Q: What does LAK with a full core hole on r2SCAN geometries give for an O atom (neighbours In at 2.11 Å (which has 5 O), In at 2.13 Å (5 O), In at 2.32 Å (5 O), In at 2.33 Å (6 O)) in amorphous InZnO_x (In/Zn = 2/1) (non-defective cell, melt-quench realization 3, spectrum broadened by 1 eV, photon energies calibrated using the experimental ZnO peak) (remark: not checked against measurements; a learned potential made the glass)?
A: The oxygen K-edge photoabsorption cross section at peak 1 of 2 is 1.28 Mb and the oxygen K-edge photoabsorption cross section at peak 2 of 2 is 0.42 Mb.

Task: estimate the r2SCAN with half a core hole result for an O atom (neighbours Ga at 1.86 Å (which has 4 O), Ga at 1.90 Å (4 O), Zn at 2.03 Å (4 O), Zn at 2.27 Å (4 O)) in low-density non-crystalline InGaZnO₄ (mass density 5.24 g/cm³) (non-defective cell, melt-quench realization 7, spectrum broadened by 1 eV, photon energies calibrated using the experimental ZnO peak) (remark: not checked against measurements; a learned potential made the glass).
Answer: oxygen K-edge photoabsorption cross section at peak 1 of 3 1.22 Mb, oxygen K-edge photoabsorption cross section at peak 2 of 3 1.48 Mb and maximum cross-section of the 3rd of 3 peaks in the O K-edge absorption spectrum 0.42 Mb

Task: estimate the LAK with a full core hole on r2SCAN geometries result for an O atom (neighbours Ga at 1.85 Å (which has 4 O), Ga at 1.92 Å (5 O), Zn at 2.02 Å (4 O)) in amorphous GaZnO_x (Ga/Zn = 5/1) (non-defective cell, melt-quench realization 8, spectrum broadened by 1 eV, photon energies calibrated using the experimental ZnO peak) (remark: not checked against measurements; a learned potential made the glass).
Answer: oxygen K-edge photoabsorption cross section at peak 1 of 2 1.36 Mb and oxygen K-edge photoabsorption cross section at peak 2 of 2 0.75 Mb

Task: estimate the r2SCAN with half a core hole result for an O atom (of a hydroxyl; neighbours Zn at 2.01 Å (which has 4 O), Zn at 2.06 Å (4 O), Zn at 2.10 Å (4 O); H at 0.968 Å; 0.97 Å from the defect) at interstitial H (charge +1; as a hydroxyl; nearest metals Zn at 2.6 Å, Zn at 2.6 Å, Zn at 2.7 Å, Zn at 3.1 Å and Ga at 3.4 Å) in amorphous GaZnO_x (Ga/Zn = 1/5) (1 eV broadening, energies calibrated against the measured ZnO peak) (remark: not checked against measurements; a learned potential made the glass; includes a lasting rearrangement of the glass).
Answer: oxygen K-edge photoabsorption cross section at peak 1 of 3 1.17 Mb, oxygen K-edge photoabsorption cross section at peak 2 of 3 0.95 Mb and maximum cross-section of the 3rd of 3 peaks in the O K-edge absorption spectrum 0.78 Mb

Q: What does r2SCAN with half a core hole give for an O atom (neighbours Ga at 1.87 Å (which has 4 O), Ga at 1.88 Å (4 O), Ga at 1.97 Å (4 O); 1.99 Å from the defect) at an O vacancy (charge +2; the missing O was bonded to 1 In and 2 Ga; nearest metals Ga at 2.1 Å, Ga at 2.3 Å, In at 2.4 Å, Ga at 3.1 Å and Ga at 3.2 Å) in amorphous InGaO_x (In/Ga = 1/5) (1 eV broadening, energies calibrated against the measured ZnO peak) (remark: not checked against measurements; a learned potential made the glass; includes a lasting rearrangement of the glass)?
A: The oxygen K-edge photoabsorption cross section at peak 1 of 2 is 1.46 Mb and the oxygen K-edge photoabsorption cross section at peak 2 of 2 is 0.95 Mb.

Task: estimate the r2SCAN with a full core hole result for an O atom (neighbours Ga at 1.96 Å (which has 5 O), In at 2.05 Å (5 O), In at 2.09 Å (6 O)) in amorphous In-Ga-Zn oxide (In:Ga:Zn = 2:3:1) (defect-free, quenched sample 2, 1 eV broadening, energy scale calibrated to ZnO's measured peak) (remark: not checked against measurements; a learned potential made the glass).
Answer: oxygen K-edge photoabsorption cross section at peak 1 of 4 0.82 Mb, oxygen K-edge photoabsorption cross section at peak 2 of 4 0.90 Mb, maximum cross-section of the 3rd of 4 peaks in the O K-edge absorption spectrum 0.80 Mb and O K-edge absorption cross section at the 4th of 4 peaks 0.40 Mb

Q: What does LAK with a full core hole on r2SCAN geometries give for the mean spectrum of 8 random O atoms in amorphous In-Ga-Zn oxide (In:Ga:Zn = 1:4:1) (defect-free, quenched sample 3, 1 eV broadening, energy scale calibrated to ZnO's measured peak) (remark: not checked against measurements; a learned potential made the glass)?
A: The oxygen K-edge photoabsorption cross section at peak 1 of 2 is 0.98 Mb and the oxygen K-edge photoabsorption cross section at peak 2 of 2 is 0.74 Mb.

Task: estimate the r2SCAN with a full core hole result for an O atom (neighbours Ga at 1.87 Å (which has 4 O), Zn at 2.07 Å (5 O), In at 2.12 Å (6 O), In at 2.30 Å (6 O)) in a-InGaZnO (In:Ga:Zn = 4:2:3) (non-defective cell, melt-quench realization 6, spectrum broadened by 1 eV, photon energies calibrated using the experimental ZnO peak) (remark: not checked against measurements; a learned potential made the glass).
Answer: oxygen K-edge photoabsorption cross section at peak 1 of 4 1.08 Mb, oxygen K-edge photoabsorption cross section at peak 2 of 4 0.86 Mb, maximum cross-section of the 3rd of 4 peaks in the O K-edge absorption spectrum 0.89 Mb and O K-edge absorption cross section at the 4th of 4 peaks 0.36 Mb

Task: estimate the r2SCAN with a full core hole result for an O atom (neighbours Ga at 1.89 Å (which has 4 O), Zn at 2.05 Å (5 O), Ga at 2.08 Å (5 O), In at 2.14 Å (5 O)) in a-InGaZnO (In:Ga:Zn = 3:2:1) (non-defective cell, melt-quench realization 5, spectrum broadened by 1 eV, photon energies calibrated using the experimental ZnO peak) (remark: not checked against measurements; a learned potential made the glass).
Answer: oxygen K-edge photoabsorption cross section at peak 1 of 2 1.06 Mb and oxygen K-edge photoabsorption cross section at peak 2 of 2 1.14 Mb